Calculated properties

When ordered Si0.5Ge0.25Sn0.25 (R3m) (at 8 GPa) is calculated with r2SCAN, the cell parameter a is 3.946 angstrom, the lattice constant c is 19.59 angstrom, the density is 4.667 g/cm³, the mean NN distance is 2.379 angstrom, the shortest center-to-vertex distance in the Ge coordination polyhedron is 2.324 angstrom and the largest Ge–ligand distance in the first coordination shell is 2.497 angstrom.
We ran HSE06 on Au1 Se4 W1 (P2/m) (on the lattice of CrAuSe4) and found that its calculated bandgap energy is 0.00 eV.